DFT results

[r2SCAN] U₂Mn₁₂P₇ [P6̄]: Js = 0.12 T, spin polarization at the Fermi level = 32 %
[r2SCAN+U] Ni2Fe3Nb(PO4)6 [R3]: Js = 0.027 T
[r2SCAN] Zr2TiPd9 [P4/mmm]: Js = 0.021 T, spin polarization at the Fermi level = 71 %
[r2SCAN] Fe5GaGe2 [I4/mmm]: Js = 1.52 T, spin polarization at the Fermi level = -40 %
[r2SCAN] Zr₂Ru₅Si₂Sb [P4/mbm]: Js = 0.022 T, spin polarization at the Fermi level = -5 %
[r2SCAN] Ti₄VN₄ [I4/m]: Js = 0.17 T, spin polarization at the Fermi level = -36 %
[r2SCAN] Tl3Mn2CrSe6 [C2/m]: Js = 0.46 T, spin polarization at the Fermi level = 88 %
[r2SCAN] Co₃NiAs₁₂ [R3̄]: Js = 0.026 T, spin polarization at the Fermi level = 21 %